RPBE gives an isolated Ir adatom at the A-type step (square microfacet) of Cu(111) (remark: the adatom is metastable, as it's lower once it enters or rearranges the surface) an energy change on moving from the terrace to the foot of the step of -1.090 eV.
RPBE gives a single Rh adatom at an A-type step on Rh(111) with Si in every other edge site (remark: the adatom is metastable, as it's lower once it enters or rearranges the surface; the added element's arrangement is assumed) an energy change on moving from the terrace to the foot of the step of -1.216 eV.
RPBE gives an isolated Ti adatom at the A-type step (square microfacet) of Ru(0001) an energy change on moving from the terrace to the foot of the step of -0.891 eV.
r2SCAN+rVV10 gives a single Ru adatom at a close-packed step of Ir(100) (remark: functionals disagree on its spin) an energy change on moving from the terrace to the foot of the step of -0.302 eV.
RPBE predicts that a single Mo adatom at a close-packed step on Mo(110) with 50% Ta in the edge row, at every other site (remark: the added element's arrangement is assumed) has an energy change on moving from the terrace to the foot of the step of -0.606 eV.